Calculated properties

PBEsol predicts that Cs substituting for Rb (6-fold site) in Rb3RhH6 [Fm-3m] (1 in 12) has a substitutional energy of 0.15 eV.
vdW-DF2 predicts that Cu substituting for Hg (next to 1 Se and 3 Te) in CdHg3SeTe3 [Amm2] (1 in 12) (remark: doubtful: it includes the strain energy of another functional's geometry) has a substitutional energy of 0.56 eV.